[r2SCAN+U] Li₂CrV₃O₈ [No. 15]: mean Bader basin volume V_Bader of Li = 3.1 Å^3, mean Bader basin volume V_Bader of Cr = 7.7 Å^3, mean Bader basin volume V_Bader of V = 7.1 Å^3, mean Bader basin volume V_Bader of O = 13.2 Å^3
[r2SCAN+rVV10] Cs4K3BaCl8 [R-3m]: mean Bader basin volume V_Bader of Cs = 41.6 Å^3, mean Bader basin volume V_Bader of K = 21.8 Å^3, mean Bader basin volume V_Bader of Ba = 29.9 Å^3, mean Bader basin volume V_Bader of Cl = 39.0 Å^3
[r²SCAN] Ca₂AgZnN [No. 11]: mean Bader basin volume V_Bader of Ca = 14.3 Å^3, mean Bader basin volume V_Bader of Ag = 36.0 Å^3, mean Bader basin volume V_Bader of Zn = 16.5 Å^3, mean Bader basin volume V_Bader of N = 17.7 Å^3
[r²SCAN] Sc₂Zn₃Sn₃ [No. 47]: mean Bader basin volume V_Bader of Sc = 12.2 Å^3, mean Bader basin volume V_Bader of Zn = 18.4 Å^3, mean Bader basin volume V_Bader of Sn = 26.0 Å^3
[r²SCAN] EuScSi2O7 [C2]: mean Bader basin volume V_Bader of Eu = 15.5 Å^3, mean Bader basin volume V_Bader of Sc = 8.7 Å^3, mean Bader basin volume V_Bader of Si = 2.8 Å^3, mean Bader basin volume V_Bader of O = 15.2 Å^3
[r²SCAN] FeAsO [No. 14]: mean Bader basin volume V_Bader of Fe = 10.3 Å^3, mean Bader basin volume V_Bader of As = 17.9 Å^3, mean Bader basin volume V_Bader of O = 11.4 Å^3
[r²SCAN] TiCoCuZn [No. 216]: mean Bader basin volume V_Bader of Ti = 9.9 Å^3, mean Bader basin volume V_Bader of Co = 14.4 Å^3, mean Bader basin volume V_Bader of Cu = 14.2 Å^3, mean Bader basin volume V_Bader of Zn = 13.0 Å^3
[r²SCAN] LaMgAgAl [No. 216]: mean Bader basin volume V_Bader of La = 23.5 Å^3, mean Bader basin volume V_Bader of Mg = 7.9 Å^3, mean Bader basin volume V_Bader of Ag = 29.7 Å^3, mean Bader basin volume V_Bader of Al = 32.4 Å^3
[r2SCAN+rVV10] ScIn4Cl7 [C2/m]: mean Bader basin volume V_Bader of Sc = 9.6 Å^3, mean Bader basin volume V_Bader of In = 29.6 Å^3, mean Bader basin volume V_Bader of Cl = 30.6 Å^3
[r²SCAN] Na₉AcSi₄S₁₂ [No. 5]: mean Bader basin volume V_Bader of Na = 9.6 Å^3, mean Bader basin volume V_Bader of Ac = 25.1 Å^3, mean Bader basin volume V_Bader of Si = 8.9 Å^3, mean Bader basin volume V_Bader of S = 36.1 Å^3
[r²SCAN] Li₄GaRhO₆ [No. 5]: mean Bader basin volume V_Bader of Li = 2.9 Å^3, mean Bader basin volume V_Bader of Ga = 6.8 Å^3, mean Bader basin volume V_Bader of Rh = 10.0 Å^3, mean Bader basin volume V_Bader of O = 12.8 Å^3
[r²SCAN] FeNi₃ [No. 139]: mean Bader basin volume V_Bader of Fe = 10.2 Å^3, mean Bader basin volume V_Bader of Ni = 11.1 Å^3
[r2SCAN+rVV10] Sn₄GeSe₆ [No. 9]: mean Bader basin volume V_Bader of Sn = 28.1 Å^3, mean Bader basin volume V_Bader of Ge = 15.1 Å^3, mean Bader basin volume V_Bader of Se = 34.5 Å^3
[r²SCAN] Sc₅MgRh₄ [No. 123]: mean Bader basin volume V_Bader of Sc = 11.3 Å^3, mean Bader basin volume V_Bader of Mg = 21.7 Å^3, mean Bader basin volume V_Bader of Rh = 25.1 Å^3
[r²SCAN] BaIrSi [No. 64]: mean Bader basin volume V_Bader of Ba = 28.2 Å^3, mean Bader basin volume V_Bader of Ir = 33.7 Å^3, mean Bader basin volume V_Bader of Si = 17.1 Å^3
[r2SCAN+rVV10] Sn₂GeS₄ [No. 8]: mean Bader basin volume V_Bader of Sn = 25.4 Å^3, mean Bader basin volume V_Bader of Ge = 12.8 Å^3, mean Bader basin volume V_Bader of S = 30.2 Å^3